RPA@r2SCAN run on La2Mo2C3 (space group C2/m, No. 12) finished: formation energy = -0.2 eV/atom
HSE06 run on K2PdNiH6 (space group P-3m1) finished: formation energy = -0.3 eV/atom
rVV10 run on C3Se8 (space group P-1) finished: formation energy = 0.4 eV/atom
PET-OMat-S (machine-learned potential) run on CdI2-type TiTe2 (remark: doubtful: it includes the strain energy of another functional's geometry) finished: formation energy = -0.7 eV/atom; vs expt.: formation enthalpy -50.9 kcal/mol
TM run on W3MoSi2 (space group Fmm2, No. 42) (remark: doubtful: it includes the strain energy of another functional's geometry) finished: formation energy = -0.3 eV/atom
LDA run on Ag2Zn3Al3 (space group R32) finished: formation energy = 0.0 eV/atom
HSE06 run on Fe6GaGe2 (space group P-62m, No. 189) (remark: doubtful) finished: formation energy = 0.0 eV/atom
HSE06 run on Y2Ni4AlSi3 (space group P-4m2, No. 115) (remark: doubtful: it includes the strain energy of another functional's geometry) finished: formation energy = -0.9 eV/atom
PET-OMAD-S (machine-learned potential) run on YScC3N6 (space group Cm, No. 8) finished: formation energy = -0.8 eV/atom
LDA run on Zn2PbTe4 (space group I-42m, No. 121) finished: formation energy = -0.1 eV/atom
r2SCAN run on NbOF2 (space group P4/mmm) finished: formation energy = -3.0 eV/atom
LDA run on Ag3BiSe4 (space group C2/m, No. 12) (remark: doubtful: it includes the strain energy of another functional's geometry) finished: formation energy = -0.1 eV/atom
LAK run on Ba2PbWO6 (space group C2/m, No. 12) (remark: doubtful: it includes the strain energy of another functional's geometry) finished: formation energy = -2.6 eV/atom
PBEsol run on Al4GaAs5 (space group I-4, No. 82) finished: formation energy = -0.4 eV/atom
SCAN run on Ta2W3Al2 (space group R-3m, No. 166) finished: formation energy = 0.0 eV/atom
rev-vdW-DF2 run on MgPd6Ga (space group P4/mmm, No. 123) finished: formation energy = -0.4 eV/atom
BEEF-vdW run on Ti5RuFe4 (space group P4/mmm, No. 123) finished: formation energy = -0.5 eV/atom
r2SCAN run on NaTi2O4 (space group Fd-3m, No. 227) finished: formation energy = -3.0 eV/atom
optB86b-vdW run on TiTa5NiPt (space group Pmm2, No. 25) (remark: doubtful: it includes the strain energy of another functional's geometry) finished: formation energy = -0.3 eV/atom
PBEsol run on C8H18N2O4 (space group C2/m, No. 12) (remark: doubtful: it includes the strain energy of another functional's geometry) finished: formation energy = -0.5 eV/atom
rVV10 run on Co2HfGe2 (space group I4/mmm, No. 139) finished: formation energy = -0.3 eV/atom
HSE06 run on MnPt4Cd3 (space group Pmmm, No. 47) finished: formation energy = -0.6 eV/atom
PBEsol run on Ba2TlNbO6 (space group I4/m, No. 87) finished: formation energy = -2.4 eV/atom
MACE-MPA-0 (machine-learned potential) run on YTi2Co2 (space group I4/mmm, No. 139) finished: formation energy = -0.3 eV/atom
PBEsol run on MgTaRuAu (space group F-43m, No. 216) finished: formation energy = -0.1 eV/atom
rev-vdW-DF2 run on W2V2Se3Te5 (space group P3m1, No. 156) finished: formation energy = -0.3 eV/atom
r2SCAN+SOC run on Pd2AuCuSn4 (space group P312) finished: formation energy = -0.3 eV/atom
WC run on RbLiZrF6 (space group P312, No. 149) (remark: doubtful: it includes the strain energy of another functional's geometry) finished: formation energy = -3.4 eV/atom
r2SCAN run on DyPo (space group R-3m, No. 166) (remark: doubtful: it includes the strain energy of another functional's geometry) finished: formation energy = -1.4 eV/atom
HSE06 run on GaB3NPAs2 (space group Cm) (remark: doubtful: it includes the strain energy of another functional's geometry) finished: formation energy = -0.1 eV/atom
WC run on SrYAuS3 (space group C2/m, No. 12) (remark: doubtful: it includes the strain energy of another functional's geometry) finished: formation energy = -1.6 eV/atom
PET-OMat-S (machine-learned potential) run on CrMnAl2 (space group P4/mmm) finished: formation energy = -0.1 eV/atom